Computed values

SevenNet-l3i5 (machine-learned potential) gives hexagonal LiBC (lithium borocarbide) [P6₃/mmc] an E_f of -0.43 eV atom⁻¹.
r2SCAN gives body-centered cubic molybdenum a mean density of states in a window of roughly ±0.4 eV centred on E_F of 0.613 states/eV per atom, a shear modulus (VRH average) of 127.8 GPa, an isotropic Young's modulus in the Voigt–Reuss–Hill (VRH) scheme of 331.5 GPa, a single-crystal elastic constant C11 of 494.0 GPa, a single-crystal elastic constant C12 of 161.0 GPa and a single-crystal elastic constant C44 of 106.9 GPa. Experiment gives it a shear modulus of 120 GPa (polycrystal, arc-cast), a Young's modulus of 324 GPa (bcc, 298 K), a C11 of 460 GPa (bcc, single crystal, 298 K), a C12 of 176 GPa (bcc, single crystal, 298 K) and a C44 of 110 GPa (bcc, single crystal, 298 K).
MACE-MPA-0 (machine-learned potential) gives hexagonal MoRuCo [P6₃/mmc] a cell volume per atom of 13.3 Å^3/atom.
rev-vdW-DF2 predicts that matlockite-type bismuth oxybromide has a density ρ of 7.965 g cm⁻³, a mean nearest-neighbour (NN) spacing of 2.625 Å, a unit-cell parameter a of 3.945 Å, a unit cell dimension c of 8.170 Å and an average distance between Bi and its 4 nearest neighbours of 2.341 Å. Experiment gives it a density of 8.08 g/cm³ (tetragonal, 298 K) and a = 3.915, c = 8.076 Å (tetragonal).
SevenNet-0 (machine-learned potential) gives Ta3Zn [Pm-3n] an E_f of 0.01 eV atom⁻¹.
PBEsol gives monoclinic HfTiZnN [P2/m] (1 + 1 superlattice) an E_f of -1.09 eV atom⁻¹.
r2SCAN+rVV10 predicts that rhombohedral Ca₄CdSnPb [R3m] (1 + 1 superlattice) (remark: doubtful: it includes the strain energy of another functional's geometry) has an E_f of -0.62 eV atom⁻¹.
HSE06 predicts that tetragonal Ir₄CoPtNi₂ [P4̄m2] (2 + 2 superlattice) has a cell volume per atom of 12.8 Å^3/atom.